Simulation summary

Within DFT (PBEsol), monoclinic K₄SnSiO₆ (P2₁/m, #11) (remark: doubtful) is found to have a directionally averaged hole effective mass (harmonic mean) of 1.999 m_0.

Within PBE+D3(BJ), a sheet of HfSn2S6 (C2/m) (2 layers) is found to have a directionally averaged hole effective mass (harmonic mean) of 0.416 m_0.

monoclinic Sn₂GeN₄ (P2₁/m, #11) was studied in mBJ (remark: doubtful), where its directionally averaged hole effective mass (harmonic mean) equals 3.810 m_0.

Within DFT-LDA, trigonal NaLi₅Sb₂ (P3m1, #156) is found to have a directionally averaged hole effective mass (harmonic mean) of 0.447 m_0, a GH of 23.47 GPa, a VRH Young's modulus of 55.67 GPa, a highest Γ-point phonon frequency of the simulation cell of 410.4 cm^-1, an energy relative to the composition-weighted average of Na₃Sb and Li₃Sb in their P63/mmc forms of 14.97 meV atom⁻¹ and a VRH Poisson's ratio of 0.186.

triclinic HfSn₂SiO₈ (P1̄, #2) was studied in DFT (PBEsol), where its directionally averaged hole effective mass (harmonic mean) equals 2.961 m_0.

A two-dimensional crystal of monoclinic AlGaCl₆ (C2, #5) (2-layer stack) was studied in DFT-LDA, where its directionally averaged hole effective mass (harmonic mean) equals 2.048 m_0.

Within DFT (PBE), orthorhombic InGaP₂ (Amm2, #38) is found to have a directionally averaged hole effective mass (harmonic mean) of 0.152 m_0.

monoclinic Ge₃Si₅ (Cm, #8) was studied in DFT (PBEsol), where its directionally averaged hole effective mass (harmonic mean) equals 0.166 m_0.